DFT results

Compound & Space group & Case & Method & Remark & Result \\
\hline
Ni interstitial in a-Al$_{2}$SiO$_{5}$ & - & charge +1, mean over cells & DFT (r2SCAN) & a learned potential made the glass & atoms-in-molecules charge of Ni in the pre-migration state 0.73 e; total magnetisation at the starting point of the migration path 1 Bohr magnetons; nearest-neighbor distance of Ni in the initial state of migration 1.94 Å; lattice strain energy of the amorphous network before the migration jump 0.62 eV \\
OsAl & Pm-3m & Ni diffusing by the vacancy mechanism, on Al's site, paired with a vacancy of Al & DFT (r2SCAN) & - & QTAIM (Bader) net atomic charge of Ni at the saddle point 0.14 e; μ(Ni) at the transition state 0 Bohr magnetons; defect relaxation volume in the saddle-point configuration -1.5 Å3; minimum Ni-Os distance at the transition state 2.52 Å; minimum Ni-Al distance at the transition state 2.98 Å \\